Computed values

We ran optB88-vdW//rev-vdW-DF2 on the reaction Ru(cod)(CO)3(g) + 8 HCOOH(g) → Ru(s) + 19 CO(g) + 14 H2(g) (cod: 1,5-cyclooctadiene) (remark: this method missed its lab check, putting depositions too far uphill) and found that its reaction energy without zero-point or thermal corrections is 21.22 eV, its Gibbs free energy of reaction at 200 °C and 1 bar partial pressure of each gas is 1.32 eV, its Gibbs free energy of reaction at 300 °C and 1 bar partial pressure of each gas is -2.04 eV and its Gibbs free energy of reaction at 400 °C and 1 bar partial pressure of each gas is -5.41 eV.